DFT-HSE06 gives arsenic incorporated on the bismuth sublattice (As_Bi) in BGO (bismuth orthogermanate) (1 out of 8) a lattice parameter a of 10.60 angstrom, an avg. dopant–NN distance (3 neighbors) of 1.812 angstrom and a volumetric strain based on volume per atom of 0.015 %.